Computed values

α-ThSi2-type LaGe2 (space group I41/amd), +1.5% uniaxial strain along [001], other dimensions held
functional: MS2
calculated band gap: 0.00 eV
lab value: unstrained LaGe2 (ThSi2 type (tI12), I41/amd): band gap 0 eV (a metal, no gap)